At the PET-OMAD-S+D3(BJ) (machine-learned potential) level, Sc₄Rh₅In [P4/mmm] (remark: without LO-TO splitting) shows an ω_max(Γ) of 328 1/cm.